Simulation summary

DFT (r2SCAN) predicts that a Zn atom (bonded to 4 O at 1.93 to 2.09 Å) in amorphous InGaZnO4 of low density (5.53 g/cm³) (defect-free, quenched sample 5) (remark: such values missed their lab check; a learned potential made the glass) has a C_Q(⁶⁷Zn) of 17.6 MHz and a ηQ of 0.72.
r2SCAN with a full core hole predicts that an O atom (neighbours Ga at 1.85 Å (which has 4 O), Ga at 1.89 Å (4 O), Ga at 1.91 Å (5 O)) in non-crystalline In–Ga–Zn oxide with [In]:[Ga]:[Zn] = 1:2:1 (no defects, quench #1, broadening = 1 eV, energy calibrated to expt. ZnO peak) (remark: such values missed their lab check; a learned potential made the glass) has an oxygen K-edge XAS onset (0.25 Mb cross-section threshold) of 533.30 eV, a normalized first moment of the O K-edge XAS spectrum over 528–548 eV of 538.96 eV, an O K-edge XAS peak position (1st of 2 peaks) of 534.7 eV and an O K-edge photoabsorption peak location (no. 2 of 2) of 537.7 eV.
RPBE//r2SCAN+rVV10 predicts that an inhibitor layer of butylamine (bound by BuNH2 → C4H10N* + ½ H2) on pristine Mo(110) (surface cell area 1.54 nm²) (remark: r2SCAN+rVV10 missed its lab check on layers' densities and losses) has a stepwise reaction energy per added molecule for a coverage increase from 3.9 to 4.6 molecules/nm² of -0.25 eV, a stepwise reaction energy per added molecule for a coverage increase from 4.6 to 5.2 molecules/nm² of 0.71 eV, a stepwise reaction energy per added molecule for a coverage increase from 5.2 to 5.9 molecules/nm² of 0.88 eV and a stepwise reaction energy per added molecule for a coverage increase from 5.9 to 6.5 molecules/nm² of 2.66 eV.
ωB97X-D3(BJ) predicts that gaseous TaO2Br⁻ (doublet, anion of: bromodioxotantalum) has a Hirshfeld charge on Ta of 0.38 e, a Hirshfeld net atomic charge on each oxygen of -0.53 e, a Hirshfeld charge on Br of -0.33 e, a Hirshfeld spin density on Ta of 0.97, a Hirshfeld spin density on each oxygen atom of 0.00 and a Hirshfeld spin density on Br of 0.03.
r2SCAN+rVV10 predicts that Hf (single atom) / free-standing pristine 1L 1T-PtSe₂ (adatom binding site, substrate supercell of 48 atoms) has a highest occupied molecular orbital (HOMO) energy with respect to the vacuum on the atom's side of the sheet of -5.49 eV and a LUMO level, with the atom-side vacuum level as zero of -4.54 eV.
r2SCAN ΔSCF on HSE06 geometries predicts that a Ga atom (bonded to 3 O at 1.85 to 1.98 Å and 1 Zn at 2.48 Å; 5.2 Å from the defect's centre; 1.1 Å into the amorphous In3GaZn2O8 from the interface) at an O vacancy with added H (charge +1; 0.4 Å into the amorphous HfO2 from the interface) in a stack of amorphous HfO2 on amorphous In3GaZn2O8 (remark: atoms' shifts narrowly missed their lab check; one small model of the interface; atoms move off their sites; the passivant doesn't stay bonded at the defect) has a Ga 2p binding energy shift with respect to the same atom without the defect of -0.14 eV.
r2SCAN with spin–orbit coupling gives blue gold (AuIn₂) (remark: not checked against measurements) a spin-summed Fermi surface area of 26.5 Å⁻², an average Fermi velocity of 12.2 ×10⁵ m/s and a Fermi-level DOS per atom of 0.334 states/(eV atom).
rev-vdW-DF2 gives WCl₆* + B* → WCl₅* + BCl* on W(110) (remark: this method puts whole depositions too far uphill) a ΔE of reaction with adsorbates at infinite separation of -3.40 eV.
r2SCAN + T-matrix and Boltzmann transport gives a carbon atom occupying an oxygen lattice site (C_{O}) in α-Al₂O₃ (charge state -1, 1 unpaired electron, free-carrier scattering neglected, directionally averaged) (remark: this method missed its lab check on dopants that give free carriers; the defect's scattering is probably a little low; leaves out scattering by the defect's spin or reorientation) a lattice thermal conductivity (LTC) with 1 × 10^17 defects/cm^3 at T = 300 K of 39.5 W/(m·K), a lattice thermal conductivity at 300 K for a defect concentration of 1 × 10¹⁸ cm⁻³ of 39.5 W/(m·K), a lattice thermal conductivity (LTC) with 1 × 10^19 defects/cm^3 at T = 300 K of 39.2 W/(m·K), a κL at 300 K with 1 × 10²⁰ defects/cm³ of 36.8 W/(m·K) and a κph (T = 300 K, n_def = 1 × 10²¹ cm⁻³) of 27.1 W/(m·K).
DFT (PBEsol) predicts that a 5-atom iridium cluster supported on bare β-Si₃N₄(0001) (most favorable adsorption geometry found, cluster unreacted with the surface) (remark: the same calculation in r2SCAN+rVV10 missed its lab check; the surface is metastable, as it has a lower form; the flat form isn't level) has an island binding energy per atom with respect to well-separated adatoms (> 0 if bound) of 0.12 eV, an E_(N−1) + E1 − EN (adsorbed clusters and isolated adatom) of -0.01 eV, an energy per atom relative to the bulk metal of 1.39 eV, a per-atom atomization energy of the supported cluster, to free atoms and the bare surface of 6.98 eV and a reaction energy for dissociation into adsorbed fragments of 3 and 2 atoms of -0.97 eV.
LAK on r2SCAN geometries predicts that an O atom (bonded to 1 In and 3 Zn; 3.98 Å from the defect) at interstitial H (charge -1; as a hydroxyl; nearest metals Zn at 2.4 Å, Ga at 2.4 Å, Zn at 2.6 Å, Ga at 2.9 Å and Zn at 3.2 Å) in amorphous In-Ga-Zn oxide (In:Ga:Zn = 1:3:6) (remark: such values missed their lab check; a learned potential made the glass; it may ionize in a larger cell; metals trap two of the electrons, and in HSE06 such forms are almost never as stable as charge +1) has a ¹⁷O NMR quadrupolar coupling parameter C_Q of -1.70 MHz.
HSE06 on r2SCAN+rVV10 geometries gives Ca4Sn3O10 (P21/c) (remark: the Ruddlesden-Popper cell can't hold tilts that may lower it) a calculated band gap of 4.40 eV.
r2SCAN with semicore states predicts that an O atom (bonded to 3 Ga at 1.87 to 1.95 Å) in Ga₂O₃ in the amorphous phase (undefected host, quenched structure no. 2) (remark: such values missed their lab check; a learned potential made the glass) has a ¹⁷O NMR quadrupolar coupling parameter C_Q of 5.59 MHz.
scalar-relativistic r2SCAN gives an isolated pair of neutral Li and Al atoms (lowest electronic state found) a HOMO level at 0.05 Å separation of -7.70 eV, a HOMO level at 0.07 Å separation of -8.11 eV, a HOMO level at 0.1 Å separation of -7.77 eV, a HOMO level at 0.125 Å separation of -7.54 eV, a HOMO level at 0.15 Å separation of -7.21 eV and a HOMO level at 0.2 Å separation of -6.80 eV.
rev-vdW-DF2 predicts that an ordered monolayer of the silanetriol C12H25F3O3Si (O-H* + R-Si(OH)3 → O-Si(OH)2R* + H2O, R = 12,12,12-trifluorododecyl) on OH-terminated α-cristobalite SiO₂(101) (single silanols, 4.9 nm⁻²) (remark: this kind of calculation missed its lab check; the silanes aren't cross-linked) has a surface density that minimises the energy per molecule, of the two values 2.45 and 4.9 of 2.45 molecules/nm².
r2SCAN+rVV10 predicts that Sn_Hf in free-standing monolayer 1T-HfS₂ (remark: not checked against measurements) has a formation energy when neutral (from α-Sn and hcp Hf) of 4.33 eV.